formula; symmetry; case; method; remark; substitutional energy [eV]
AlMo2C; No. 160; Ta substitutional on Mo (TaMo) (site 2 of 2), 1 in every 14 substituted; optB88-vdW; doubtful: it includes the strain energy of another functional's geometry; -0.8
BeLi2SiTe4; No. 82; Na substitutional on Li (NaLi) (site 1 of 2), 1 in every 8 substituted; r²SCAN; -; 0.4